copper indium oxide (CuInO$_{2}$) (space group Pna2$_{1}$) by PBEsol => formation energy -0.92 eV/atom